RnF3 (#14)
functional: PET-MAD-S 1.6+D3(BJ) (machine-learned potential)
formation enthalpy: -0.84 eV atom⁻¹

Lu5Se4O (#139)
functional: r2SCAN+D3(BJ)
formation enthalpy: -1.95 eV atom⁻¹

alpha-In2Te3
functional: r2SCAN+rVV10
formation enthalpy: -0.36 eV atom⁻¹
expt.: In2Te3 (cubic, F-43m): formation enthalpy -191.6 kJ/mol (298 K)

IrCo2AgAl4 (#12), ordered, space group C2/m
functional: HSE
remark: doubtful: it includes the strain energy of another functional's geometry
formation enthalpy: -0.41 eV atom⁻¹

CsAsH (#12)
functional: PBEsol+D3(BJ)
remark: doubtful: it includes the strain energy of another functional's geometry
formation enthalpy: -0.30 eV atom⁻¹

MgBi2O6 (#162)
functional: rSCAN
formation enthalpy: -1.33 eV atom⁻¹

Ga2AlB2As5 (#160), R3m atomic arrangement with 30% mixed pairs
functional: HSE
formation enthalpy: -0.16 eV atom⁻¹

WTiCrC3 (#187), P-6m2 atomic arrangement with 14% mixed pairs
functional: HSE
remark: doubtful: it includes the strain energy of another functional's geometry
formation enthalpy: 0.07 eV atom⁻¹

Co2Zn2SnGe (#38)
functional: MACE-MPA-0 (machine-learned potential)
formation enthalpy: -0.08 eV atom⁻¹

MgAg2HfSe4 (#82)
functional: BEEF-vdW
formation enthalpy: -0.77 eV atom⁻¹

Hg2Zn3Se2STe2 (#1), P1 atomic arrangement with 54% mixed pairs
functional: r²SCAN
remark: doubtful: it includes the strain energy of another functional's geometry
formation enthalpy: -0.53 eV atom⁻¹

Sr2Zn2As3 (#12)
functional: LDA
remark: doubtful: it includes the strain energy of another functional's geometry
formation enthalpy: -0.82 eV atom⁻¹

Sr2AgMg (P21/m)
functional: WC
formation enthalpy: -0.18 eV atom⁻¹

TaNbCo2 (#11)
functional: r²SCAN
formation enthalpy: -0.11 eV atom⁻¹

CsNaMnH6 (#216)
functional: rSCAN
remark: doubtful: it includes the strain energy of another functional's geometry
formation enthalpy: -0.13 eV atom⁻¹

CaMn2O3 (Immm)
functional: GGA-PBEsol
formation enthalpy: -1.82 eV atom⁻¹

Ca2N (#166)
functional: vdW-DF3-opt2
formation enthalpy: -0.93 eV atom⁻¹

CoNi2CuSn4 (#156)
functional: GGA-PBEsol
formation enthalpy: -0.18 eV atom⁻¹

W2TiSiC4 (#156)
functional: PET-MAD-S 1.6 (machine-learned potential)
formation enthalpy: 0.10 eV atom⁻¹

Mg2ZrTaN4 (#74), Imma atomic arrangement with 62% mixed pairs
functional: LDA
remark: doubtful: it includes the strain energy of another functional's geometry
formation enthalpy: -1.79 eV atom⁻¹

Na2TlPTe4 (#121)
functional: SevenNet-l3i5 (machine-learned potential)
remark: doubtful: it relaxed to a cell whose proportions differ from the given one's by over 8%
formation enthalpy: -0.40 eV atom⁻¹

MgBi4O8 (#2)
functional: TM
remark: doubtful: it includes the strain energy of another functional's geometry
formation enthalpy: -1.41 eV atom⁻¹

Cd2Ti2SnO8 (#12)
functional: r²SCAN
formation enthalpy: -2.35 eV atom⁻¹

Ca4ZnTe4S (#71)
functional: GGA-PBEsol
formation enthalpy: -1.38 eV atom⁻¹

CoSnAl2 (#63)
functional: r²SCAN
formation enthalpy: -0.11 eV atom⁻¹

MgGeIn2Ga2O8 (#8)
functional: r²SCAN
formation enthalpy: -1.89 eV atom⁻¹

Sr2CaMgCu4P4 (#12)
functional: GGA-PBEsol
formation enthalpy: -0.75 eV atom⁻¹

Zn2Mg2SSe3 (#156)
functional: GGA-PBEsol
formation enthalpy: -0.97 eV atom⁻¹

tetragonal PbO
functional: LDA
formation enthalpy: -1.33 eV atom⁻¹
expt.: formation enthalpy -217.3 kJ/mol (litharge, 298 K)

HfV2TiN2 (Pm)
functional: WC
remark: doubtful: it includes the strain energy of another functional's geometry
formation enthalpy: -1.13 eV atom⁻¹

MgFePd6 (#123)
functional: LDA
remark: doubtful: it includes the strain energy of another functional's geometry
formation enthalpy: -0.26 eV atom⁻¹

Y4RhTe3 (Cmmm)
functional: OFR2
remark: doubtful: it includes the strain energy of another functional's geometry
formation enthalpy: -1.28 eV atom⁻¹